- Ag2HgGeSeS3 (Pmn21): r2SCAN+rVV10 density 5.90 g/cm3, E_hull (compound itself excluded from the hull) 19 meV per atom, cohesion energy 3.15 eV per atom
- AuSiP (R3m): HSE06 computed VBM–CBM gap 1.4 eV